Simulation summary

When GeHf2C3 [P3m1] is calculated with r²SCAN, the density is 8.797 g/cm³, the ⟨d_NN⟩ is 2.084 Å, the a is 3.451 Å, the unit-cell parameter c is 17.05 Å and the avg. NN distance at the Hf site (4 neighbors) is 2.148 Å.